| formula | symmetry | system | theory | remark | result |
|---|---|---|---|---|---|
| TiSiSb | P4/nmm, No. 129 | (100) slab, 9.0 Å slab | vdW-DF-cx | doubtful: the k-mesh, or the interpolation on it, may be too coarse | density of states within about 0.2 eV of the Fermi level 0.727 states/eV per atom |
| SrWO₄ | C2/c, No. 15 | K on the Sr site (KSr), 1/4 substitution | HSE06 | doubtful: it includes the strain energy of another functional's geometry | substitution energy 6.46 eV |
| KRbAsOF₅ | Imm2, No. 44 | - | HSE06 | - | formation energy -2.43 eV per atom |
| In3Ga4P4As3 | R3m | Sb substituting for P (next to 4 In), 1 in 12 | HISS | - | theoretical widest gap near the Fermi level 1.069 eV; theoretical gap between filled and empty levels 1.069 eV |
| BaRuIrAs₂ | I4̄m2, No. 119 | - | PET-MAD-S 1.6 (machine-learned potential) | - | shear modulus (Hill average) 44.05 GPa; Young's modulus (Hill average) 111.5 GPa; elastic constant C11 177.3 GPa; elastic constant C12 57.00 GPa; elastic constant C13 43.66 GPa; elastic constant C33 101.7 GPa |
| Zr₅Pb₃O | P6₃/mcm, No. 193 | neutral Pb vacancy (VPb), pure-element reservoirs, 36-atom supercell | HSE06 | doubtful: it includes the strain energy of another functional's geometry | formation energy 2.91 eV |
| Rh₃Ga | Pm3̄m, No. 221 | - | r2SCAN+SOC | - | density of states within about 0.2 eV of the Fermi level 1.022 states/eV per atom; mean Fermi velocity 2.997 10⁵ m/s |
| SrCaMg4Al4N8 | P1 | - | PBEsol | - | mean electron effective mass 0.28 electron masses |